r2SCAN+D3(BJ)+SOC predicts that Cu2ScAlSe4 (I-42m, no. 121) (+1% biaxial strain in the (001) plane) has an energy difference ΔE with respect to the unstrained lattice of 0.988 meV atom⁻¹ and an average in-plane stress (tensile positive) of 0.701 GPa.